First-principles data

Compound, Symmetry, Case, Method, Result
LaMn4O(BO3)3 (010), "Cm, #8", "O-terminated, with B beneath", r2SCAN+U, energy of occupied surface states above the valence band maximum 0.46 eV; depth of empty surface states below the conduction band minimum 0.46 eV; directionally averaged tensile surface stress -1.5 N/m
X1-lanthanum monosilicate (10-2), -, "O-terminated, with O and O beneath", r2SCAN, energy of occupied surface states above the valence band maximum 0.15 eV; directionally averaged tensile surface stress 1.3 N/m
CaMoSiO5, C2/c, "(110) surface, ending in O over CaSiO", r2SCAN+U, energy of occupied surface states above the valence band maximum 0.28 eV; directionally averaged tensile surface stress 1.6 N/m
YZnAsO (101), "P4/nmm, #129", "As-terminated, with ZnO beneath", r2SCAN, energy of occupied surface states above the valence band maximum 0.29 eV; directionally averaged tensile surface stress 1.1 N/m
CsUVO6, P21/c, "(021) surface, ending in O (out of CsUV2O9) over CsUV2O8 (out of CsUV2O9) and O", r2SCAN, energy of occupied surface states above the valence band maximum 0.74 eV; directionally averaged tensile surface stress 0.4 N/m
(NH4)3Ga2(PO4)3 (20-1), "C2/c, #15", "O-terminated, with O, O and 3 H beneath", r2SCAN, energy of occupied surface states above the valence band maximum 0.39 eV; depth of empty surface states below the conduction band minimum 0.12 eV; directionally averaged tensile surface stress 2.1 N/m
Sr2CaO3 (10-11), "P-3m1, #164", "terminated by a half layer of Ca, with O beneath", r2SCAN, energy of occupied surface states above the valence band maximum 0.12 eV; depth of empty surface states below the conduction band minimum 1.28 eV; directionally averaged tensile surface stress 0.1 N/m
Sr2Cu(AsO4)2 (20-1), "C2/m, #12", "Sr-terminated, with O beneath", r2SCAN, energy of occupied surface states above the valence band maximum 0.17 eV; directionally averaged tensile surface stress -1.0 N/m
C2H2F3KO4S (101), "P2_1/c, #14", "terminated by F (out of KHSF), with C (out of COF), a half layer of F, OF (out of COF), H, C, 2 O, O, KHSF, KHS (out of KHSF) and O beneath", r2SCAN+rVV10, energy of occupied surface states above the valence band maximum 0.23 eV; directionally averaged tensile surface stress 0.1 N/m
SrCa(O2)2 (100), "C2, #5", "O-terminated, with a half layer of O and SrCa beneath", r2SCAN, energy of occupied surface states above the valence band maximum 1.18 eV; directionally averaged tensile surface stress -1.0 N/m
two-layer pseudowollastonite (monocalcium silicate), -, "(11-1) face, Ca-terminated, with O, SiO, O and Ca beneath", r2SCAN, energy of occupied surface states above the valence band maximum 1.11 eV; directionally averaged tensile surface stress 0.5 N/m
NiS3O9, Cc, "(010) surface, ending in half a plane of Ni over O", r2SCAN+U, energy of occupied surface states above the valence band maximum 0.60 eV; depth of empty surface states below the conduction band minimum 0.32 eV; directionally averaged tensile surface stress -0.1 N/m
KZnBe3F9, P-6c2, "(11-20) surface, ending in F over half a plane of Be2F4, F, Be and 4 F", r2SCAN, energy of occupied surface states above the valence band maximum 1.59 eV; depth of empty surface states below the conduction band minimum 0.26 eV; directionally averaged tensile surface stress 0.3 N/m
FeCrF5 (1-13), "P-1, #2", "F-terminated, with FeCrF3 beneath", r2SCAN+U, energy of occupied surface states above the valence band maximum 0.63 eV; depth of empty surface states below the conduction band minimum 0.67 eV; directionally averaged tensile surface stress 0.4 N/m
AlVO4 (aluminum orthovanadate), "C222_1, #20", "(100) face, Al-terminated, with 2 O beneath", r2SCAN, energy of occupied surface states above the valence band maximum 0.37 eV; depth of empty surface states below the conduction band minimum 0.63 eV; directionally averaged tensile surface stress 0.4 N/m
Ga2Te5, I4/m, "(110) surface, ending in half a plane of Te over Te and Te", r2SCAN+rVV10, energy of occupied surface states above the valence band maximum 0.14 eV; directionally averaged tensile surface stress 0.0 N/m